Computed values

Within GGA-PBEsol, Fe2CoB2 [Immm, no. 71] (pressure: 15 GPa) is found to have an electronic density of states near the Fermi level (within about 0.2 eV) of 0.761 states/eV per atom, a spin polarization near EF of -27.40 %, a maximum local spin moment of 1.510 μ_B, an E_MCA (positive: easy axis, negative: easy plane) of -0.055 meV/atom, a magnetocrystalline anisotropy constant K (K > 0 for an easy axis) of -1.103 MJ/m³ and an orbital contribution to the magnetic moment of the most magnetic element of 0.029 μ_B.
Ti2CoPd3Ge3 [Amm2] was studied in optB88-vdW, where its electronic density of states near the Fermi level (within about 0.2 eV) equals 0.856 states/eV per atom, its spin polarization near EF equals 10.20 % and its maximum local spin moment equals 0.935 μ_B.
Within GGA-PBEsol, FeNiMn2O6 [R3] (remark: not the ground state; doubtful: the cell isn't fully relaxed) is found to have an electronic density of states near the Fermi level (within about 0.2 eV) of 0.940 states/eV per atom, a spin polarization near EF of -17.18 % and a maximum local spin moment of 3.672 μ_B.
Co7Al [Fm-3m, no. 225] ((001) plane strained biaxially by +2.25%, remaining dimensions unchanged) was studied in r²SCAN, where its electronic density of states near the Fermi level (within about 0.2 eV) equals 0.655 states/eV per atom, its spin polarization near EF equals -61.41 % and its maximum local spin moment equals 1.929 μ_B.